DFT results

Within PBEsol, orthorhombic FeSb (space group Cmcm) (-0.8% biaxial strain in the (001) plane) is found to have an average DOS within approximately ±0.4 eV of the Fermi level of 0.836 states/eV per atom, a highest spin magnetic moment among all atomic sites of 1.394 μB, an E_strained − E_unstrained of 1.546 meV atom⁻¹ and a mean in-plane stress (negative in compression) of -1.812 GPa.
hexagonal ZnGa2PbO6 (space group P-6m2) was studied in SevenNet-l3i5 (machine-learned potential), where its average volume per atom equals 12.4 Å^3/atom.
In experiments on unstrained AlSb (cubic, F-43m), the electronic permittivity is 9.88. In experiments on unstrained AlSb (zincblende, F-43m), the refractive index is 3.4 (300 K). Within LDA, cubic AlSb (-4.5% biaxial strain in the (001) plane, other dimensions held) is found to have a wavenumber of the lowest-lying optical phonon at the Brillouin zone centre (negative if imaginary) of 347.1 cm-1, an average electronic part of the relative permittivity of 11.23 and a mean long-wavelength refractive index of 3.351.
Within RPBE, hexagonal TiCu (space group P-6m2) (at 7.5 GPa) is found to have an average DOS within approximately ±0.2 eV of the Fermi level of 1.123 states/eV per atom and an avg. Fermi velocity vF of 2.827 10⁵ m/s.
tetragonal Sr2Hf2O5Te (space group I422) (at 2 GPa) was studied in r2SCANh, where its computed smallest valence-to-conduction band gap at the same k-point equals 2.824 eV.
Within PET-OMat-S+D3(BJ) (machine-learned potential), In3GaN4 (space group P-43m) (+1.5% biaxial strain in the (001) plane, other dimensions held) is found to have an E_strained − E_unstrained of 5.869 meV atom⁻¹ and a mean in-plane stress (negative in compression) of 4.163 GPa.
tetragonal Na3NbO8 (space group I-42m) was studied in WC, where its electron effective mass m* equals 2.27 m_e.
Within revPBE, monoclinic IrPdNi2Si4 (space group Pm) is found to have an average DOS within approximately ±0.2 eV of the Fermi level of 0.278 states/eV per atom.
cubic WO3 (space group Pm-3m) (+2% biaxial strain in the (110) plane) was studied in PBEsol (remark: without LO-TO splitting), where its top zone-centre optical mode equals 587 cm-1.
Within PBEsol, cubic CoCr2O4 (space group F-43m) is found to have a highest spin magnetic moment among all atomic sites of 2.680 μB.
tetragonal TiO2 (space group P42/nmc) (on the lattice of HfO2) was studied in PBE, where its ⟨dNN⟩ equals 1.960 Å and its average nearest-neighbor distance at the 4-coordinate Ti site equals 1.960 Å.
orthorhombic BaCdOTe (space group Cmcm) was studied in rev-vdW-DF2, where its average volume per atom equals 25.8 Å^3/atom.
Within PBE, rhombohedral MgY4ScFe2 (space group R-3m) (on the lattice of MgY4ScOs2) is found to have a ⟨dNN⟩ of 3.014 Å and an average nearest-neighbor distance at the 14-coordinate Fe site of 3.285 Å.
L12 TiPd3 was studied in RPBE, where its avg. Fermi velocity vF equals 2.319 10⁵ m/s.
Within r2SCAN+rVV10, monoclinic Mo2V2S7Se (space group Pm) (-2% uniaxial strain along [001]) is found to have an average DOS within approximately ±0.4 eV of the Fermi level of 0.186 states/eV per atom, an electron spin polarization in an energy window around EF of -41.55 % and a highest spin magnetic moment among all atomic sites of 0.943 μB.
tetragonal TeCl2 (space group P42/mnm) was studied in HSE06@PBE, where its computed bandgap equals 1.75 eV.
Within PET-OMat-S+D3(BJ) (machine-learned potential), rhombohedral Ga2TeSe (space group R3m) is found to have a bulk modulus K of 28 GPa.
As measured, unstrained MgTe (phase not stated) has a band gap of 3.49 eV. MgTe (space group Fm-3m) (+1% uniaxial strain along [111]) was studied in LDA, where its computed bandgap equals 0.33 eV.
Within r²SCAN, tetragonal Li2Ag3 (space group I4/mmm) (+2.4% biaxial strain in the (001) plane) (remark: doubtful: the k-mesh, or the interpolation on it, may be too coarse) is found to have an average DOS within approximately ±0.2 eV of the Fermi level of 0.266 states/eV per atom.
Within SCAN, rhombohedral CdHfO3 (space group R3c) (remark: doubtful: it includes the strain energy of another functional's geometry) is found to have a formation enthalpy of -2.84 eV/atom.
Within rigid-ion Morse (force field), orthorhombic BaCaTi2O6 (space group Amm2) (-0.5% biaxial strain in the (001) plane) (remark: doubtful) is found to have an E_strained − E_unstrained of 0.677 meV atom⁻¹ and a mean in-plane stress (negative in compression) of -1.802 GPa.
TaNb3N4 (space group Pmm2) was studied in LDA, where its computed bandgap equals 0.37 eV.
Within r2SCAN+SOC, Ta2CSi (space group Pmmn) (at 3 GPa) is found to have an average volume per atom of 13.8 Å^3/atom.
Within PBE, monoclinic Pt2Ni2SiGe3 (space group Pm) (+3.6% uniaxial strain along [010]) is found to have a computed bandgap of 0.00 eV.
In experiments on Rh3Al (phase not stated), the density is 10.089 g/cm³ (X-ray). Rh3Al (space group P-6m2) was studied in PBEsol, where its ρ equals 10.26 g/cm^3, its ⟨dNN⟩ equals 2.575 Å, its lattice parameter a equals 2.743 Å, its c-axis lattice parameter equals 8.341 Å and its average nearest-neighbor distance at the 12-coordinate Rh site equals 2.695 Å.
trigonal Li2ZrN2 (space group P-3m1) (-1.5% uniaxial strain along [11-20]) was studied in GW (G0W0 from PBE), where its computed bandgap equals 2.47 eV.
Within PBE+U, monoclinic V4HgO10 (space group C2/m) is found to have a formation enthalpy of -2.15 eV/atom.
Within PBEsol, orthorhombic GeSi11 (space group Pmm2) (+3% uniaxial strain along [010], other dimensions held) is found to have a wavenumber of the lowest-lying optical phonon at the Brillouin zone centre (negative if imaginary) of 92.35 cm-1.
orthorhombic BiSbS2I2 (space group Pmn21) (+1% uniaxial strain along [100]) was studied in HSE06+D3(BJ), where its computed smallest valence-to-conduction band gap at the same k-point equals 2.350 eV.
Within PBE, rhombohedral MoF3 (space group R-3c) is found to have a total magnetic moment per atom of 0.00 Bohr magnetons per atom.
In the lab, unstrained CuScO2 (phase not stated) shows a band gap of 3.5 eV. 2H-CuScO2 (space group P63/mmc) (-3% biaxial strain in the (0001) plane) was studied in GW (G0W0 from PBE), where its computed bandgap equals 3.39 eV.
Within PBEsol, monoclinic Si5GeN8 (space group Pm) (+0.75% uniaxial strain along [100]) is found to have a harmonic mean of the directional hole effective masses of 1.068 m_e, an E_strained − E_unstrained of 0.499 meV atom⁻¹ and an axial stress under uniaxial loading (tensile positive) of 2.099 GPa.